Calculated properties

## orthorhombic SiS2 (Ibam)
r2SCAN+D4 results
mass per unit volume: 2.07 g/cc
energy relative to the most stable decomposition products: -453 meV per atom
lab value: density = 2 g/cm³

## MgPd4Cd3 (I4/mmm)
r2SCAN meta-GGA results
mass per unit volume: 9.84 g/cc
energy relative to the most stable decomposition products: -1 meV per atom
atomisation energy per atom: 3.20 eV atom⁻¹
electronic density of states at the Fermi level N(EF): 0.22 per eV per atom

## LuCoO3 perovskite (Pnma)
r2SCAN meta-GGA results
mass per unit volume: 9.44 g/cc
energy relative to the most stable decomposition products: 19 meV per atom
atomisation energy per atom: 6.10 eV atom⁻¹

## Sr3GaN3 (P21/c)
r2SCAN+rVV10 results
mass per unit volume: 5.19 g/cc
energy relative to the most stable decomposition products: 27 meV per atom
atomisation energy per atom: 4.16 eV atom⁻¹
lab value: Sr3GaN3 (hexagonal, P63/m): density = 4.616 g/cm³ (235 K, calculated from X-ray cell)

## Ti5MoN6 (P4/mmm)
r2SCAN meta-GGA results
mass per unit volume: 6.05 g/cc
energy relative to the most stable decomposition products: 62 meV per atom
atomisation energy per atom: 6.46 eV atom⁻¹
electronic density of states at the Fermi level N(EF): 0.44 per eV per atom

## KZn7Pd7NbF48 (P1)
r2SCAN0 results
mass per unit volume: 4.64 g/cc
energy relative to the most stable decomposition products: 25 meV per atom

## RbLiZnS2 (I-4m2)
r2SCAN+rVV10 results
mass per unit volume: 3.49 g/cc
energy relative to the most stable decomposition products: -42 meV per atom
atomisation energy per atom: 3.39 eV atom⁻¹

## YMoSbO6 (P-421m)
r2SCAN+U+rVV10 results
mass per unit volume: 5.24 g/cc
energy relative to the most stable decomposition products: 87 meV per atom

## TiV2ZnC2 (R-3m)
r2SCAN meta-GGA results
mass per unit volume: 5.82 g/cc
energy relative to the most stable decomposition products: 23 meV per atom
atomisation energy per atom: 5.72 eV atom⁻¹
electronic density of states at the Fermi level N(EF): 0.51 per eV per atom

## BiCuSe2 (Pnma)
r2SCAN meta-GGA results
mass per unit volume: 7.11 g/cc
atomisation energy per atom: 3.12 eV atom⁻¹

## BaSb2 (P21/m)
r2SCAN meta-GGA results
mass per unit volume: 5.82 g/cc
energy relative to the most stable decomposition products: -2 meV per atom
atomisation energy per atom: 3.27 eV atom⁻¹
electronic density of states at the Fermi level N(EF): 0.07 per eV per atom

## Ga4SnS7 (Pc)
r2SCAN meta-GGA results
mass per unit volume: 3.66 g/cc
energy relative to the most stable decomposition products: -12 meV per atom
atomisation energy per atom: 3.70 eV atom⁻¹
lab value: density = 3.757 g/cm³ (monoclinic, calculated from X-ray cell)

## MoTe2O7 (P21/c)
r2SCAN+rVV10 results
mass per unit volume: 5.36 g/cc
energy relative to the most stable decomposition products: -5 meV per atom
atomisation energy per atom: 4.61 eV atom⁻¹

## ThSi (Cmcm)
r2SCAN meta-GGA results
mass per unit volume: 8.84 g/cc
energy relative to the most stable decomposition products: 15 meV per atom
atomisation energy per atom: 6.01 eV atom⁻¹
electronic density of states at the Fermi level N(EF): 0.57 per eV per atom
lab value: ThSi (orthorhombic, Pnma): density = 8.92 g/cm³ (theoretical (X-ray) density)

## Be6BCl3F12 (R-3m)
r2SCAN meta-GGA results
mass per unit volume: 1.88 g/cc
energy relative to the most stable decomposition products: 13 meV per atom
atomisation energy per atom: 5.03 eV atom⁻¹

## RbAl2Hf2N5 (P-3m1)
r2SCAN+rVV10 results
mass per unit volume: 7.30 g/cc
energy relative to the most stable decomposition products: 106 meV per atom
atomisation energy per atom: 6.11 eV atom⁻¹